* K2FeNiCl6 [C2]: r²SCAN (remark: doubtful: it includes the strain energy of another functional's geometry) excess enthalpy over a mechanical mixture of C2/m KFeCl3 and C2/m KNiCl3 -41.30 meV/atom
* spinel ZnGa2O4, Zn-site Bi (Bi_Zn), 1 in 4: r2SCAN+rVV10 substitution energy E_sub 4.8 eV